Computed values

## Ga3AlP4 [P-43m], (100) surface
r²SCAN results
surface energy: 1.24 J/m²

## Hg2SnGeAs4 [#82], (123) surface
r2SCAN+rVV10 results
surface energy: 0.66 J/m²

## Zr6Sn16TaMoO48 [#162], (10-11) surface
r²SCAN results
surface energy: 1.24 J/m²

## Th2ZrO6 [C2/c], (31-1) surface
r²SCAN results
surface energy: 1.02 J/m²

## KCr3Ir2S8 [C2/m], (30-2) surface
r²SCAN results
remark: perhaps lowered by a distortion
surface energy: 0.72 J/m²

## Li2Mg2Hg3Al2S9 [Cm], (100) surface
r2SCAN+rVV10 results
surface energy: 0.52 J/m²

## magnesium zirconium trioxide (MgZrO3) [#148], (01-15) surface
r²SCAN results
surface energy: 1.27 J/m²

## Ba2CaMoO6 [I4/m], (100) surface
r2SCAN+rVV10 results
surface energy: 1.21 J/m²

## nickelous nitrate (Ni(NO3)2) [#14], (010) surface
r2SCAN+U results
surface energy: 0.36 J/m²

## Sr3Ir8Ge7Si [#38], (001) surface
r²SCAN results
surface energy: 0.50 J/m²

## SrCa5Cd2O8 [#65], (010) surface
r²SCAN results
surface energy: 0.75 J/m²

## Ti2Ni4Pd5Zn [#123], (112) surface
r²SCAN results
surface energy: 2.04 J/m²